Calculated properties

chromium germanide Cr₃Ge₂ [P-6m2, hexagonal] | DFT (r2SCAN) | elastic stiffness c33: 365.1 GPa | elastic stiffness c44: 62.64 GPa | Poisson's ratio (Voigt–Reuss–Hill average): 0.328 | longitudinal wave speed c_L in a polycrystal: 6.316 km s⁻¹ | S-wave velocity of the polycrystalline material: 3.196 km s⁻¹ | Debye characteristic temperature from elastic data: 445.9 K
coccinite (mercury diiodide) | rev-vdW-DF2 | elastic stiffness c33: 15.38 GPa | elastic stiffness c44: 6.68 GPa | Poisson's ratio (Voigt–Reuss–Hill average): 0.326 [experimental value: Poisson's ratio 0.328 (tetragonal, 293 K, Hill average from single-crystal constants, ultrasonic pulse)]
SiGe₃ [P-4m2, tetragonal] | r2SCAN+rVV10 | elastic stiffness c33: 139.0 GPa | elastic stiffness c44: 72.34 GPa | Poisson's ratio (Voigt–Reuss–Hill average): 0.203 | calculated Vickers hardness (empirical relation): 8.999 GPa | longitudinal wave speed c_L in a polycrystal: 5.848 km s⁻¹ | S-wave velocity of the polycrystalline material: 3.571 km s⁻¹
lead germanide PbGe₃ [P-6m2, hexagonal] | DFT (PBE) | elastic stiffness c33: 92.13 GPa | elastic stiffness c44: 21.53 GPa | Poisson's ratio (Voigt–Reuss–Hill average): 0.269 | longitudinal wave speed c_L in a polycrystal: 3.552 km s⁻¹ | S-wave velocity of the polycrystalline material: 1.997 km s⁻¹ | Debye characteristic temperature from elastic data: 216.3 K